clean TiN(100) surface, reaction [C4H9S]* + AlHMe2 → Me* + [C4H9S]AlHMe (AlHMe2 = hydridodimethylaluminium) at a full inhibitor layer of butanethiol (bound by BuSH → C4H9S* + ½ H2; 5.6 per nm²), supercell area 1.78 nm², p_gas = 10 Pa
functional: transition-state theory on rev-vdW-DF2//r²SCAN+rVV10
remark: not checked against measurements; from a constrained structure, not a true saddle; in the adsorbed product the ligand only bridges to the surface; other bonds change too; the reference layer relaxed to a lower form; the top may be a constrained point on the way into the layer; with estimated vibrations
log10 kr (reverse reaction, kr in s⁻¹) at 250 °C: 8.4

amorphous HfO2 with 6.7 OH per nm², reaction O-H* + SiMe2(nOct)(NMe2) → O-SiMe2(nOct)* + HNMe2 (SiMe2(nOct)(NMe2) = (dimethylamino)dimethyl(octyl)silane), 2.39 nm² cell
functional: ωB97M-V//r²SCAN+rVV10
remark: r2SCAN+rVV10 missed its lab check on barriers; a lower path may exist; includes a rearrangement of the surface; one patch of a glass that a learned potential made
energy barrier with respect to the adsorbed state: 1.51 eV

methylated amorphous SiO2 (a model of SiOCH), with 2.8 Si-CH3 and 1.4 OH per nm², reaction O-H* + CoCp(CO)2 → O-Co(CO)2* + CpH (CoCp(CO)2 = dicarbonyl(cyclopentadienyl)cobalt) at a full inhibitor layer of acetic acid (bound by AcOH + OH* → C2H3O2* + H2O; 0.7 per nm²), 1.45 nm² cell, gas at 10 Pa
functional: transition-state theory on ωB97M-V//r²SCAN+rVV10
remark: not checked against measurements; one patch of a glass that a learned potential made; the slab may have a lower form; with estimated vibrations
log₁₀ of the net reaction rate per surface site (s⁻¹) at 150 °C, side reactions ignored: -26.6
log₁₀ of the net reaction rate per surface site (s⁻¹) at 250 °C, side reactions ignored: -21.7
log₁₀ of the net reaction rate per surface site (s⁻¹) at 350 °C, side reactions ignored: -18.3

bare Cu(111), reaction TiI4 → TiI3* + I*, 0.88 nm² cell
functional: r²SCAN+rVV10
remark: this method missed its lab check on barriers
energy barrier with respect to the adsorbed state: 0.19 eV
apparent activation energy relative to the separated reactants: -3.04 eV

W (110), bare, reaction [C2H3O2]* + WF6 → F* + [C2H3O2]WF5* at a full inhibitor layer of acetic acid (bound by AcOH → C2H3O2* + ½ H2; 7.4 per nm²), 1.48 nm² supercell
functional: r²SCAN+rVV10
remark: not checked against measurements
E(adsorbed products) − E(separated reactants): 0.16 eV

Ru (0001), bare, reaction Ru(EtCp)2 → C14H17Ru* + H* (by C-H scission; Ru(EtCp)2 = bis(ethylcyclopentadienyl)ruthenium) at a full inhibitor layer of (dimethylamino)dimethyl(3,3,3-trifluoropropyl)silane (bound by SiMe2(C2H4CF3)(NMe2) → SiC7H15NF3* + ½ H2; 1.9 per nm²), supercell area 1.57 nm², p_gas = 10 Pa
functional: transition-state theory on r²SCAN+rVV10
remark: not checked against measurements; an unconfirmed saddle; assumes that the H is carried off; may include the layer's own decomposition; other bonds change too; the inhibitors move aside, over an unknown barrier; the true top may be higher; with estimated vibrations
log₁₀ of the net reaction rate per surface site (s⁻¹) at 150 °C, side reactions ignored: 4.2
log₁₀ of the net reaction rate per surface site (s⁻¹) at 250 °C, side reactions ignored: 4.1
log₁₀ of the net reaction rate per surface site (s⁻¹) at 350 °C, side reactions ignored: 4.1